First-principles data

[HSE06 ΔSCF on r²SCAN+rVV10 geometries] α-cristobalite SiO₂(101) surface with 4.9 single silanol groups per nm², Sn atom (in C6H18SbSi2Sn; bonded to Sb, and to O of the surface) of the adsorbed product of the step O-SnCl* + Sb(SiMe3)3 → O-Sn(Sb(SiMe3)2)* + SiMe3Cl (earlier: SnCl2 binds at O-H and loses Cl as HCl), coverage 0.61 per nm² (remark: not checked against measurements; the product may have lower forms; less sure, as electrons probably drifted into a level that the hole pulls down): Sn 3d5/2 core-level shift with respect to Sn bound to 2 Cl atoms in gaseous SnCl₂ = -2.59 eV
[r²SCAN+rVV10 on r²SCAN geometries] H-capped Si(110) (one H per first-layer Si) functionalized with 4.8 F per nm² by displacement of H, recoil ejection of F from the surface, kick along the outward normal to the F atom, which has 1 F-Si bond to the surface and lies 0.01 Å below the highest atom, 1.25 nm² cell at 0 K (remark: the same calculation in r2SCAN missed its lab check on differences between elements' cohesive energies): energy required to fully detach neutral F without re-optimisation of any atomic positions = 5.82 eV
[r²SCAN+rVV10] β-Si₃N₄(0001) surface with 6.0 NH₂/nm² and 6.0 NH/nm², reaction N-H* + TiCp(NMe2)3 → N-Ti(C5H5)(NMe2)2* + HNMe2 (first ligand exchange), 1.50 nm² cell (remark: not checked against measurements; includes a rearrangement after desorption): energy of desorption of the volatile reaction product = -0.59 eV
[hybrid DFT (HSE06)] a P vacancy near the interface of pseudomorphic In0.5Ga0.5As on InP(001), 5.2 Å into the InP from interface 1, at a site bonded to 4 In (remark: one site in one model; one charge is only metastable; this method missed its lab check): offset ΔQ of the potential energy minima in the configuration coordinate diagram, +3/+1 = 17.5 amu^½ Å
[HSE06 on r²SCAN geometries] a-InGaZnO (In:Ga:Zn = 1:1:2), Zn atom (bonded to 4 O; 3.52 Å from the defect) at an O vacancy (charge 0; the missing O was bonded to 1 In, 1 Ga and 2 Zn; nearest metals Zn at 1.8 Å, In at 1.9 Å, Zn at 1.9 Å, Ga at 2.5 Å and Zn at 3.4 Å) (remark: such values missed their lab check; a learned potential made the glass; the sign means little, as η is near 1): C_Q (e²qQ/h) of ⁶⁷Zn = -12.8 MHz
[LAK on r²SCAN geometries] amorphous Ga-Zn mixed oxide with a molar Ga-to-Zn ratio of 1:1, Zn atom (bonded to 4 O; 3.53 Å from the defect) at interstitial H (charge +1; as a hydroxyl; nearest metals Ga at 2.4 Å, Ga at 2.5 Å, Ga at 2.6 Å, Zn at 2.9 Å and Zn at 3.1 Å) (remark: such values missed their lab check; a learned potential made the glass; includes a lasting rearrangement of the glass): C_Q (e²qQ/h) of ⁶⁷Zn = 22.9 MHz
[DFT (r2SCAN)] 4H-silicon carbide, Be_Si-P_Si complex, 4H polytype, charge -1, on the Si site with 4 C at 1.88 to 1.89 Å and the Si site with 4 C at 1.89 to 1.90 Å: Si Bader charge (one atom, 3.4 Å from the defect center) = 2.73 e, Si Bader charge (one atom, 3.8 Å from the defect center) = 2.74 e, mean Bader charge on 2 Si atoms at 4.0 Å from the defect centre = 2.73 e, mean Bader charge on 2 Si atoms at 4.4 Å from the defect centre = 2.73 e
[RPBE//rev-vdW-DF2] adsorbed CHCCHCHCHC on Al/Ru-terminated RuAl(110) (remark: the same calculation in rev-vdW-DF2 missed its lab check): formation energy referenced to gas-phase CH₄ and H₂ = 7.46 eV